Calculated properties

## V<sub>3</sub>Au<sub>2</sub> (space group I4/mmm, tetragonal)
DFT-r2SCAN results
unscreened free-carrier plasma energy ħω_p: 3.81 eV
ħω of the lowest plasmon: 12.77 eV
opaque-surface solar absorptance α<sub>sol</sub>: 39 %
T<sub>lum</sub> (film thickness 10 nm): 14 %
mean imaginary part of the interband dielectric function from 800 to 2500 nm: 42

## Na<sub>2</sub>CaPuO<sub>4</sub> (space group P2/m, monoclinic)
DFT-r2SCAN results
unsigned on-site spin magnetic moment (Pu, w/ SOC): 3.34 Bohr magnetons